First-principles data

Formula & Symmetry & Case & Functional & Remark & Result \\
\hline
cubic In2MnZnF6 & Fm-3m, cubic & (110) plane strained biaxially by +2% & MACE-MPA-0 (machine-learned potential) & - & energy relative to the unstrained cell 3.915 meV/atom; mean in-plane stress, positive in tension 1.952 GPa \\
2H-WSe2 & P63/mmc & +0.5% uniaxial strain along [11-20] & r2SCAN+D3(BJ) & - & energy relative to the unstrained cell 0.283 meV/atom; uniaxial stress, positive in tension 0.941 GPa \\
Al2PSb & R3m & -4.5% biaxial strain in the (10-10) plane & DFT (r2SCAN) & - & energy relative to the unstrained cell 47.42 meV/atom; mean in-plane stress, positive in tension -7.059 GPa \\
cubic FeCo2Ga & Fm-3m, cubic & (001) plane strained biaxially by +1.6% & PET-OMat-S (machine-learned potential) & - & energy relative to the unstrained cell 3.948 meV/atom; mean in-plane stress, positive in tension 3.418 GPa \\
Ga2SbS4 & I4/m & +0.8% biaxial strain in the (001) plane & mBEEF & - & energy relative to the unstrained cell 0.417 meV/atom; mean in-plane stress, positive in tension 0.427 GPa \\
monoclinic Hg2Te2Se3S & Cm, monoclinic & (001) plane strained biaxially by +0.75% & rVV10 & - & energy relative to the unstrained cell 0.877 meV/atom; mean in-plane stress, positive in tension 0.661 GPa \\
γ-Ge2SiN4 & - & (111) plane strained biaxially by +3% & DFT (r2SCAN) & - & energy relative to the unstrained cell 34.37 meV/atom; mean in-plane stress, positive in tension 18.49 GPa \\
rhombohedral Ti2Ge5C7 & R3m, rhombohedral & (0001) plane strained biaxially by +1.2% & PET-OMat-S (machine-learned potential) & - & energy relative to the unstrained cell 4.286 meV/atom; mean in-plane stress, positive in tension 4.314 GPa \\
tetragonal Mg2CdZnSe4 & P-4m2, tetragonal & (110) plane strained biaxially by +1% & DFT-PBEsol & - & energy relative to the unstrained cell 0.756 meV/atom; mean in-plane stress, positive in tension 0.468 GPa \\
MnCu4In & F-43m & +1% uniaxial strain along [110] & PET-OMat-S (machine-learned potential) & - & energy relative to the unstrained cell 0.459 meV/atom; uniaxial stress, positive in tension 1.036 GPa \\
trigonal CsKPbF6 & P3m1, trigonal & (0001) plane strained biaxially by -1% & OFR2 & - & energy relative to the unstrained cell 0.515 meV/atom; mean in-plane stress, positive in tension -0.512 GPa \\
tetragonal Ga2NAs & P-4m2, tetragonal & sheared by +3% between the [110] and [001] axes & PET-OMat-S (machine-learned potential) & - & energy relative to the unstrained cell 3.094 meV/atom; shear stress 1.911 GPa \\
monoclinic CsH2N & Cm, monoclinic & (100) plane strained biaxially by +1% & DFT (r2SCAN) & - & energy relative to the unstrained cell 0.250 meV/atom; mean in-plane stress, positive in tension 0.209 GPa \\
L12 Pt3Ag & Pm-3m, cubic & (001) plane strained biaxially by +2.4% & DFT (r2SCAN) & doubtful & energy relative to the unstrained cell 8.897 meV/atom \\
Cd2Zn4S3Se3 & P3m1 & +0.5% biaxial strain in the (10-10) plane & DFT (r2SCAN) & - & energy relative to the unstrained cell 0.399 meV/atom; mean in-plane stress, positive in tension 0.552 GPa \\
hexagonal molybdenum phosphide & P-6m2, hexagonal & (11-20) plane strained biaxially by +2% & PET-OMat-S (machine-learned potential) & - & energy relative to the unstrained cell 17.45 meV/atom; mean in-plane stress, positive in tension 9.287 GPa \\
monoclinic CdZn3Se3Te & Cm, monoclinic & uniaxially strained by -3% along [001] & DFT-PBEsol & - & energy relative to the unstrained cell 4.080 meV/atom; uniaxial stress, positive in tension -1.698 GPa \\
orthorhombic-II hafnium oxide & - & ε = -3% along [010], all other strain components zero & PET-OMat-S (machine-learned potential) & - & energy relative to the unstrained cell 9.741 meV/atom; uniaxial stress, positive in tension -11.02 GPa \\
chalcopyrite zinc germanium phosphide & - & sheared by +1.12% between the [100] and [001] axes & DFT-PBEsol & - & energy relative to the unstrained cell 0.509 meV/atom; shear stress 0.740 GPa \\
In4AlSb3P2 & Cm & -0.5% biaxial strain in the (001) plane & DFT-PBEsol & - & energy relative to the unstrained cell 0.364 meV/atom; mean in-plane stress, positive in tension -0.399 GPa \\
gallium arsenide & - & uniaxially strained by +1.2% along [111] & SG4 & - & energy relative to the unstrained cell 1.208 meV/atom; uniaxial stress, positive in tension 1.536 GPa \\
orthorhombic TaMoAs2 & Imm2, orthorhombic & +2% (100) biaxial strain, out-of-plane dimension fixed & PET-OMAD-S (machine-learned potential) & - & energy relative to the unstrained cell 15.35 meV/atom; mean in-plane stress, positive in tension 7.113 GPa \\
ZrAl3-type Pd3In & - & (100) plane strained biaxially by +1% & DFT (r2SCAN) & - & energy relative to the unstrained cell 1.791 meV/atom; mean in-plane stress, positive in tension 1.717 GPa \\
rhombohedral cadmium cyanamide & R-3m, rhombohedral & (0001) plane strained biaxially by -1% & rev-vdW-DF2 & - & energy relative to the unstrained cell 1.066 meV/atom; mean in-plane stress, positive in tension -1.282 GPa \\
rhombohedral B5PAsSb3 & R3m, rhombohedral & +1.5% (10-10) biaxial strain, out-of-plane dimension fixed & DFT-PBEsol & - & energy relative to the unstrained cell 6.674 meV/atom; mean in-plane stress, positive in tension 4.395 GPa \\
monoclinic K2YBiS4 & P2/m, monoclinic & uniaxially strained by +2.25% along [100] & PET-OMAD-S (machine-learned potential) & - & energy relative to the unstrained cell 2.814 meV/atom; uniaxial stress, positive in tension 1.566 GPa \\
silver & - & (111) plane strained biaxially by +3% & LAK & doubtful & energy relative to the unstrained cell 11.84 meV/atom \\
trigonal MgZn5Te6 & P3m1, trigonal & (10-10) plane strained biaxially by -0.8% & DFT (r2SCAN) & - & energy relative to the unstrained cell 1.046 meV/atom; mean in-plane stress, positive in tension -0.718 GPa \\
tetragonal In2AlBN4 & I-4, tetragonal & ε = +2% along [110], all other strain components zero & PET-OMat-S (machine-learned potential) & - & energy relative to the unstrained cell 4.732 meV/atom; uniaxial stress, positive in tension 6.470 GPa \\
tetragonal SrCu2O2 & I4_1/amd, tetragonal & ε = +1.6% along [110], all other strain components zero & r2SCAN+D4 & - & energy relative to the unstrained cell 1.120 meV/atom; uniaxial stress, positive in tension 1.531 GPa \\
tetragonal GeSi4C4Sn & I-4, tetragonal & ε = +1.5% along [001], all other strain components zero & DFT (r2SCAN) & - & energy relative to the unstrained cell 2.702 meV/atom; uniaxial stress, positive in tension 4.377 GPa \\
cubic BeZn3Te4 & P-43m, cubic & (111) plane strained biaxially by +0.75% & PBEsol+D3(BJ) & - & energy relative to the unstrained cell 1.082 meV/atom; mean in-plane stress, positive in tension 0.889 GPa \\